DFT results

A top Al atom (originally bonded to 2 O and 2 F) carrying 3 C2H5 (the surface has 3 F fewer) on amorphous Al2O3 with 7.2 F per nm² (1.11 nm² cell) was studied in r2SCAN+rVV10 (remark: a state may be metastable; one patch of a glass that a learned potential made; the surface is metastable, as it has a lower form), where its q_Bader(Al) equals 2.41 e, its overall QTAIM (Bader) charge of the ligands equals -2.31 e, its outward movement of the Al atom equals 0.92 Å, its shortest aluminum–surface bond length equals 1.85 Å and its number of bonds still linking the Al atom to the surface equals 1.